{"formula": "orthorhombic Cs₂Zn₃Te₄", "sg": "Ibam", "xc": "GGA-PBE", "formation energy [eV/atom]": -0.72}